Calculated properties

the In₂PAs(100) surface (Pmn2₁) (10.6 Å film) was studied in MACE-MPA-0+D3(BJ) (machine-learned potential), where its surface energy equals 0.72 J/m².
NiSrSiN (P4/nmm) was studied in v2-sregTM, where its density of states within about 0.2 eV of the Fermi energy equals 0.364 states/eV per atom.
A sheet of HfTa2Te6 (C2/m) (1 layer) was studied in r2SCAN meta-GGA, where its work function equals 4.67 eV.
Within HSE06 hybrid DFT, a neutral As(P) center (next to 4 Al) in Al₇InP₂As₆ (Pm) (32-atom cell) is found to have a theoretical largest gap near EF of 2.062 eV and a theoretical highest occupied to lowest unoccupied eigenvalue gap of 2.062 eV.
Within r2SCAN meta-GGA, the Ni₃Mn(0001) surface (R3̄m) (4.0 Å film) is found to have a magnetic moment of 1.49 μ_B/atom.
the RuMoGe(112̄0) surface (P6̄m2) (10.5 Å film) was studied in r2SCAN meta-GGA, where its work function equals 4.64 eV.
A neutral Mg(Pt) center (site 4 of 5) in Sn₆Pt₅Mg₄ (Cm) (45-atom cell, from the pure elements) was studied in r2SCAN meta-GGA, where its E_form equals 2.59 eV.
An atomically thin sheet of Cu₂TeBr₆ (R3̄) (2 layers) was studied in r2SCAN+D3(BJ) (remark: doubtful), where its directionally averaged hole effective mass (harmonic mean) equals 1.115 m₀.
Within PET-OMat-S (machine-learned potential), NiK₂Cs₂O₄ (Cm) is found to have a bulk modulus of 21 GPa.
the Al₃Ag₇(100) surface (P1̄) (7.8 Å film) was studied in DFT-LDA (remark: doubtful: it includes the strain energy of another functional's geometry), where its surface energy equals 1.36 J/m².
Sc4AsP2S (Cmmm) was studied in GGA-PBEsol, where its volume equals 18.2 Å3/atom.
An As(Te) center (4-fold site) in VCr₄Te₈ (P3̄m1) (1 in 16) was studied in SevenNet-l3i5 (machine-learned potential), where its substitution energy equals 0.24 eV.
Within MGGAC, Cu₄ScP₂ (R3̄m) is found to have a density of states within about 0.2 eV of the Fermi energy of 0.160 states/eV per atom.
A neutral vanadium-on-Ca antisite in VCa₂O₃ (Immm) (36-atom cell) was studied in PBEsol+DMFT, where its largest screened d-shell local moment in the paramagnetic phase equals 2.929 μB and its largest instantaneous d-shell moment m_inst equals 3.001 μB.
A Ta(Ti) center in Ti₂C (I4₁/amd) (1 in 16) was studied in r2SCAN meta-GGA, where its a equals 6.103 Å, its c equals 8.630 Å, its average distance from the dopant site to its 3 nearest neighbors equals 2.135 Å and its relative variation of the volume per atom equals 0.380 %.
A slab model of the (100) surface of Zn₂BeTe₃ (about 8 Å thick ({110} on the underlying cubic axes), with O for the outermost Te) was studied in HSE06 hybrid DFT, where its ionisation energy equals 6.64 eV.
Within HSE06 hybrid DFT, the HfCs₂Cl₄Br₂(001) surface (C2/m) (12.2 Å film) is found to have a surface energy of 0.03 J/m².
Within r2SCAN meta-GGA, a neutral Sn(Te) center in Sn₂AgTeSe₃ (R3̄m) (28-atom cell, from the pure elements) is found to have an E_form of 0.74 eV.
The (100) surface of Cd2SnSiAs4 (I-4) (14.9 Å film) was studied in mBEEF, where its CBM depth below vacuum equals 4.06 eV.
AgPdPt₂Sc₄ (R3̄m) was studied in HSE06 hybrid DFT, where its density of states within about 0.4 eV of the Fermi energy equals 0.496 states/eV per atom.
the RhSrKH₆(110) surface (F4̄3m) (10.8 Å film) was studied in HSE06 hybrid DFT, where its slab thickness between the outermost nuclei equals 10.30 Å and its minimum atomic pair distance r_min equals 1.641 Å.
Within GGA-PBEsol, a neutral Clᵢ center in In₂ScRbCl₆ (R3) (30-atom cell) is found to have a maximum displacement of a host atom from its unrelaxed position of 2.366 Å.
Within GGA-PBEsol, ZnCo₄Hf₅ (P4/mmm) is found to have a theoretical band-gap energy of 0.00 eV.
Sc₂TeS (R3m) was studied in r2SCAN+rVV10, where its density of states within about 0.2 eV of the Fermi energy equals 0.225 states/eV per atom and its mean magnitude of the group velocity on the Fermi surface equals 2.834 10⁵ m/s.